At the r²SCAN level, Ag2BeSiSe4 (No. 82) shows a magnetic moment of 0.00 μB per atom.
At the HSEsol level, Ca2Ti3O8 (No. 12) shows a magnetic moment of 0.00 μB per atom.
At the r²SCAN+rVV10 level, Li2Ga2GeS6 (No. 43) shows a magnetic moment of 0.00 μB per atom.
According to r²SCAN, gadolinium oxytelluride (No. 139) has a magnetic moment of 0.00 μB per atom.
At the r²SCAN+rVV10 level, Tl2Hg5Te8 (No. 119) shows a magnetic moment of 0.00 μB per atom.
According to HSE, Mg3Al2Se6 (R3) has a magnetic moment of 0.00 μB per atom.
At the r²SCAN+rVV10 level, ScSeS (No. 12) shows a magnetic moment of 0.00 μB per atom.
At the r²SCAN level, TaCoSi (No. 62) shows a magnetic moment of 0.00 μB per atom.